| formula | system | method | remark | E_seg relative to the middle of the film (negative means favorable) [eV per Sr] |
|---|---|---|---|---|
| vacuum-separated Hf₀.₅Zr₀.₅O₂ (111) slab containing 6 cation planes and constructed from the non-centrosymmetric orthorhombic structure (space group Pca2_1) | polar axis c, Hf and Zr in alternate planes, with 1 × (OH⁻ added on the positive face and H⁺ added on the negative face), doped with 1 Sr for Hf and 1 O vacancy per 45 Å² cell, dopants in the outermost cation layer at the polarization's negative face | PBEsol on r2SCAN+rVV10 geometries | the same calculation in r2SCAN+rVV10 missed its lab check; includes a lasting rearrangement of the host; the doped film is only metastable with the dopants in the middle; includes a rearrangement of a face with the dopants in the middle | -2.231 |